First-principles data

With a learned potential, harmonic, on a structure that the potential relaxed and DFT didn't, we obtain for RbTi₃O₅N (C2/m) a lowest optical phonon at Γ (negative if imaginary) by a learned potential of 45 cm⁻¹, a highest phonon at Γ without the LO shift by a learned potential of 755 cm⁻¹, a lowest phonon among the waves that double the cell (negative if imaginary) by a learned potential of 11 cm⁻¹, a most imaginary phonon (negative, or 0 if there is none) by a learned potential of 0 cm⁻¹, a top of the phonon spectrum by a learned potential of 887 cm⁻¹ and a mean phonon frequency by a learned potential of 377 cm⁻¹.
As measured, Fe2O3 (hexagonal, R-3c) has a density of 5.24 g/cm³ and a cohesive energy of 4.9479 eV per atom (0 K). With r²SCAN, we obtain for ferric oxide (R3̄) a density of 5.07 g/cm³ and a cohesive energy of 5.16 eV/atom.
Calculations on LuSc₂Hf₆ (R3m) with r²SCAN (remark: the magnetic order is undecided) yield a net magnetic moment of 0.2 μB per atom.
Calculations on Ti₃Ta₂Al₁₅ (I4/mmm) with PBE yield a shear modulus of 95 GPa and a Young's modulus of 225 GPa.
Calculations on NiCoO(PO4) (C2/c) with r2SCAN+U yield a density of 4.49 g/cm³.
With r²SCAN, we obtain for Cs₂Sn₂S₃ (I4̄) a formation energy of -0.9 eV per atom.
Calculations on LaInGaH (P6̄m2) with r²SCAN yield a volume of 20 Å³ per atom.
Calculations on Ca2PBr (R-3m) with HSE06 yield a calculated band gap of 2.3 eV.